O_i near the a-ZrO2/a-Al2O3 interface, 5.3 Å deep in a-ZrO2 from interface 1, 1 O + 2 Zr bonded in charge state +2, 3 Zr bonded in charge state -2; DFT (r2SCAN) (remark: one site in one model; shallow levels aren't counted; the defect moves or rebonds away from this site; its depth differs with its charge); thermodynamically stable charge state with E_F at the valence band maximum of amorphous ZrO2: 2 e; thermodynamically stable charge state for E_F at the a-ZrO2 CBM: -2 e
Rh in place of one Si atom 4.4 Å below the Co/Si-terminated CoSi(100) surface; BEEF-vdW on rescaled rev-vdW-DF2 geometries (remark: the same calculation in rev-vdW-DF2 missed its lab check on pure metals; the clean slab may be magnetic); Rh-for-Si substitution energy vs. solid rhodium and silicon: 2.19 eV
luzonite-type Ga0.75Al0.25As, Al-site Sc, chemically ordered alloy, elemental reservoirs (Δμ_i = 0 for all species); hybrid DFT (HSE06) (remark: a hybrid suits this metal reservoir poorly; not checked against measurements); defect formation energy with E_F halfway between the VBM and CBM: -0.27 eV; favored charge state for the Fermi level at the gap center: 0.00 e; defect formation energy ΔH_D,q (q = 0, E_F = E_V): -0.27 eV
(B, Gd) co-doped layered hexagonal AlN with 12.5% B and 12.5% Gd on the cation sites, layers held flat, relaxed lattice parameters and positions (zero stress), one Al36B6Gd6N48 SQS, no configurational averaging; DFT (LDA) (remark: not checked against measurements); energy relative to the wurtzite phase: 255.6 meV per formula unit
ordered Mg0.5Zn0.5O (Pmc21), Mg-site La, chemically ordered alloy, elemental reservoirs (Δμ_i = 0 for all species); r2SCAN with HSE06 band edges (remark: not converged with the cell's size; not checked against measurements); defect formation energy with E_F halfway between the VBM and CBM: -1.57 eV; favored charge state for the Fermi level at the gap center: 1 e
the reaction SiH3CH3* → SiH2CH3* + H* on Si-terminated tetragonal MoSi2(112) precovered with 4.0 N(CH3)2 per nm², 1.24 nm² cell; harmonic transition-state theory on RPBE//rev-vdW-DF2 (remark: the barrier may be too high, as the path starts above the reactants' lowest state; the saddle has no imaginary mode on a rigid slab; the barrier may be too low, as DFT didn't follow the whole path; the reactant is unbound in this method, so this means little); log10 of the forward rate constant in s⁻¹ at 200 °C: -8.3; log10 of the forward rate constant in s⁻¹ at 300 °C: -5.0; log10 of the forward rate constant in s⁻¹ at 400 °C: -2.7
diamond cubic silicon, substitutional In atom neighboring a substitutional Te atom, spin state with total moment 0 μB for defect charge +1 and 1 μB for defect charge 0; HISS (remark: depends on the cell's size); mass-weighted displacement ΔQ between charge states +1 and 0: 1.11 amu^½ Å; max. atomic displacement, +1/0: 0.06 angstrom
Ta2C (tantalum hemicarbide) (P-3m1), Sc dissolved, rich limits from the elemental reference phases or the onset of spontaneous vacancy formation, neglecting secondary compound phases; RPBE on r2SCAN geometries (remark: the same calculation in r2SCAN missed its lab check); Q (V_Ta mechanism, equilibrium, Ta-rich, from the most stable site): 8.19 eV; equilibrium activation energy Q for diffusion via Ta vacancies in the C-rich limit, measured from its lowest-energy site: 7.20 eV
Be substituting for Ta in amorphous Ta4N, average over sites; PBEsol on r2SCAN geometries (remark: not checked against measurements; a learned potential made the glass); substitutional defect formation energy (bulk Be and bulk Ta reservoirs): 0.72 eV
a Mo vacancy near the interface of amorphous SiO2 on monolayer MoS2, 3.1 Å into the monolayer MoS2 from interface 1, at a site bonded to 6 S; r2SCAN+rVV10 (remark: one site in one model; includes a wider rearrangement of the stack; the carrier is trapped on other atoms nearby; a broken-symmetry spin state; the same calculation in HSE06 missed its lab check); U_eff (q = 0): 0.83 eV; U_eff (q = -1): 0.56 eV
C replacing O, plus added F, near the interface of an amorphous SiO2 layer on amorphous InGaZnO4, d_int = 1.7 Å (in a-InGaZnO4, from interface #1); hybrid DFT (HSE06) (remark: one site in one model; includes a wider rearrangement of the stack; an unsure charge correction; its depth differs with its charge; not checked against measurements); energy required to remove the F atom to a free atom, with the Fermi level at the VBM of amorphous InGaZnO4: 1.03 eV; dissociation energy for release of a free F atom, E_F at midgap of a-InGaZnO4: 2.34 eV; binding energy of F relative to a free F atom (positive if bound), Fermi level at the CBM of amorphous InGaZnO4: 3.65 eV
SiMe3Cl adsorbed on GaN(0001), with three F for every four top Ga atoms, coverage 0.95 per nm², intact; r2SCAN+rVV10 (remark: the slab has an unscreened polarization field; at best metastable, as a reacted form is lower in r2SCAN+rVV10; a bond of the surface opens); net Bader charge of the adsorbate: 0.37 e; adsorption-induced change in vacuum level, ΔE_vac: -0.66 eV
homogeneous gas-phase protolytic reaction between ScClF2 and HF producing ScF3 and HCl; collision-limit rate theory on PW6B95-D3(BJ)//ωB97X-D3(BJ) (remark: the same calculation in ωB97M-V missed its lab check on rates; no saddle was found, and the real rate may be far lower); upper limit to log₁₀ k at 100 °C (high-pressure limit, k in cm³ molecule⁻¹ s⁻¹): -9.3; upper limit to log₁₀ k at 200 °C (high-pressure limit, k in cm³ molecule⁻¹ s⁻¹): -9.2; upper limit to log₁₀ k at 300 °C (high-pressure limit, k in cm³ molecule⁻¹ s⁻¹): -9.2; upper limit to log₁₀ k at 400 °C (high-pressure limit, k in cm³ molecule⁻¹ s⁻¹): -9.2
the aqueous cleavage of the Si-C bond of Si(OH)3-CH3 (a cluster model of a low-k organosilicate) by acid hydrolysis with H3O⁺, 4 further explicit waters, etchant at 1 mol/L, dissociative path; ωB97M-V/C-PCM//B3LYP-D4 (remark: this method missed its lab check; a structure keeps a stray imaginary mode; probably too high, as the hydronium must stay beside the bond); Gibbs free energy of activation ΔG‡ at 25 °C for the greatest climb from the reactants or any previously reached minimum: 165.4 kJ mol⁻¹; log10 of the per-bond transition state theory rate in s⁻¹ at 25 °C in 1 M etchant: -16.2
α-cristobalite SiO2(101) slab with single (Q3) silanols at a coverage of 4.9 nm⁻², O atom (in C3H9O4Si; bonded to O and C) of the adsorbed product of the step O-SiHMe(OEt)* + O3 → O-SiH(OEt)(OOOMe)* (earlier: SiHMe(OEt)2 binds at O-H and loses OEt as EtOH), surface coverage 0.61 nm⁻²; r2SCAN on r2SCAN+rVV10 geometries (remark: the product may have lower forms; less sure, as electrons probably drifted into a level that the hole pulls down); q_Bader(O) with the core hole (hole charge included): -0.29 e; adsorbate's uptake of Bader electrons in response to core ionisation (overstates the charge transfer): 0.06
an O vacancy with added Cl near the interface of orthorhombic Hf0.5Zr0.5O2(100) on amorphous Al2O3, 0.0 Å into the amorphous Al2O3 from interface 1; hybrid DFT (HSE06) (remark: one site in one model; not checked against measurements); Cl binding energy at fixed charge state q = +1 (free-atom reference, positive = bound): 2.87 eV; Cl binding energy at fixed charge state q = 0 (free-atom reference, positive = bound): 2.14 eV; Cl binding energy at fixed charge state q = -1 (free-atom reference, positive = bound): 2.32 eV; Cl binding energy at fixed charge state q = -2 (free-atom reference, positive = bound): 2.50 eV; binding energy (positive if bound) relative to a free Cl atom (Fermi level at the CBM of orthorhombic Hf0.5Zr0.5O2): 2.34 eV